DFT results

CaLi2Na2P2 (R-3m); DFT (PBEsol) (remark: without LO-TO splitting); ω_max(Γ) 411 cm⁻¹
NbHf3CN3 (P3m1), in the Hf3ZrCN3 lattice; r2SCAN meta-GGA; average DOS within approximately ±0.2 eV of the Fermi level 0.227 states/eV per atom
AlB2-type ZrB2, +6.75% [11-20]/[1-100] shear strain; MACE-MPA-0 (machine-learned potential); total energy per atom referenced to zero strain 34.76 meV per atom; tangential stress 15.74 GPa
Y3Rh2Ag (P4/mmm), +1.5% biaxial strain in the (001) plane; SOGGA (remark: doubtful); average DOS within approximately ±0.2 eV of the Fermi level 0.720 states/eV per atom; total energy per atom referenced to zero strain 3.054 meV per atom